Calculated properties

When a Ni dopant on an Y site in monoclinic LaY₇O₁₂ (space group C2/c, #15) (Wyckoff site 8f, x = 0.22, y = 0.25, z = 0.72, optimal growth conditions for forming this defect) is calculated with r²SCAN with HSE06 band edges (remark: further charges may be stable), the formation energy with Fermi level at valence band top (charge +3) is -0.10 eV, the formation energy with Fermi level at valence band top (charge +2) is 0.42 eV and the formation energy with Fermi level at valence band top (charge +1) is 1.39 eV. When a Mn dopant on a Sb site in rhombohedral Ba₂LaSbO₆ (space group R3̄, #148) (Δμ at the growth limit of lowest defect ΔH_f) is calculated with r²SCAN with HSE06 band edges, the formation energy with Fermi level at valence band top (charge +2) is 0.00 eV, the formation energy with Fermi level at valence band top (charge +1) is 0.68 eV, the formation energy with Fermi level at valence band top (charge 0) is 1.65 eV and the formation energy with Fermi level at valence band top (charge -1) is 2.79 eV. We ran r²SCAN with HSE06 band edges on Al on Ge's site in AgGeSbO5 (space group C2/c) (in the growth that favours it most) (remark: further charges may be stable) and found that its formation energy with Fermi level at valence band top (charge 0) is 1.27 eV and its formation energy with Fermi level at valence band top (charge -1) is 2.37 eV. When a La dopant on a Ba site in monoclinic BaGa₂Si₂O₈ (space group C2/c, #15) (Δμ at the growth limit of lowest defect ΔH_f) is calculated with r²SCAN with HSE06 band edges (remark: further charges may be stable), the formation energy with Fermi level at valence band top (charge +1) is -2.99 eV and the formation energy with Fermi level at valence band top (charge -1) is 7.15 eV. When Ni on Mg's site in karrooite (MgTi2O5) (space group Cmcm) (in the growth that favours it most) is calculated with r²SCAN with HSE06 band edges, the formation energy with Fermi level at valence band top (charge 0) is 0.32 eV. When the S self-interstitial in tetragonal Sr₃Te₂S (space group I4/mmm, #139) (Δμ at the growth limit of lowest defect ΔH_f) is calculated with r²SCAN+rVV10 with HSE06 band edges (remark: further charges may be stable), the formation energy with Fermi level at valence band top (charge 0) is 0.76 eV. When an O vacancy in orthorhombic MgSeO₄ (space group Pnma, #62) (4c position, (x, y, z) = (0.12, 0.25, 0.79), μ_i fixed by equilibrium with the crystal's decomposition products) is calculated with r²SCAN with HSE06 band edges (remark: further charges may be stable), the formation energy with Fermi level at valence band top (charge +2) is -1.56 eV, the formation energy with Fermi level at valence band top (charge +1) is -0.80 eV and the formation energy with Fermi level at valence band top (charge 0) is 0.78 eV. When a W interstitial defect in cubic Sc₂O₃ (Δμ at the growth limit of lowest defect ΔH_f) is calculated with r²SCAN with HSE06 band edges (remark: further charges may be stable), the formation energy with Fermi level at valence band top (charge 0) is 6.50 eV. When a Ca vacancy in orthorhombic CaGa₂Se₄ (space group Fddd, #70) (8b position, fractional coordinates 0.12, 0.12, 0.62, optimal growth conditions for forming the defect) is calculated with r²SCAN with HSE06 band edges, the formation energy with Fermi level at valence band top (charge +2) is 0.86 eV. We ran r²SCAN with HSE06 band edges on a H vacancy in monoclinic K₄B₁₀O₁₅(OH)₄ (space group C2/c, #15) (Wyckoff site 8f, x = 0.17, y = 0.09, z = 0.85, optimal growth conditions for forming this defect) and found that its formation energy with Fermi level at valence band top (charge +1) is 0.95 eV, its formation energy with Fermi level at valence band top (charge 0) is 2.03 eV and its formation energy with Fermi level at valence band top (charge -1) is 4.05 eV. When a Ti dopant on a Nb site in monoclinic Ca₄Nb₂O₉ (space group P2₁/c, #14) (Wyckoff site 4e at 0.33, 0.51, 0.16, growth conditions giving the lowest defect formation energy) is calculated with r²SCAN with HSE06 band edges, the formation energy with Fermi level at valence band top (charge 0) is 1.63 eV and the formation energy with Fermi level at valence band top (charge -1) is 2.76 eV. We ran r²SCAN with HSE06 band edges on V on Al's site in Al4CO4 (space group Cmc21) (site 4a at 0 0.4 0.08, in the growth that favours it most) and found that its formation energy with Fermi level at valence band top (charge +2) is -0.56 eV and its formation energy with Fermi level at valence band top (charge +1) is 0.43 eV.